First-principles data

Task: estimate the r2SCAN+rVV10 shifted to the HSE06 gap result for rhombohedral In3PbNa3Br8 (space group #166).
Answer: RI at 589 nm (polarization ⊥ c) 2.13 and nc(589 nm) 2.17